DFT results

| Formula | Symmetry | Case | Method | Remark | Substitution energy [eV] |
|---|---|---|---|---|---|
| CdInAlO4 | R3m, rhombohedral | substitutional gallium on the aluminum site (Ga_Al), 1/4 substitution | MACE-MPA-0+D3(BJ) (machine-learned potential) | - | 2.6 |
| Co3IrSi4 | R3, rhombohedral | substitutional antimony on the silicon site (Sb_Si) (next to 6 Co, 1 Ir and 6 Si), 1/16 substitution | GGA-PBE | - | 2.3 |
| Ga3Al3P4Sb2 | Pmm2, orthorhombic | substitutional tellurium on the antimony site (Te_Sb) (next to 4 Ga), 1/4 substitution | AM05 | doubtful: it includes the strain energy of another functional's geometry | 0.4 |
| CoCuBC | Amm2 | Al substituting for Co, 1 in 8 | GGA-PBEsol | - | 0.1 |